Calculated properties

PBEsol gives Ti4SiC3 (space group Pm-3m) a longitudinal wave velocity of the polycrystalline aggregate of 8.940 km s⁻¹, a speed of sound (shear waves, polycrystal) of 5.172 km s⁻¹ and a θ_D^el of 759.9 K.
HISS+SOC predicts that VTaNbC3 (space group Imm2) has a computed energy band gap of 0.00 eV.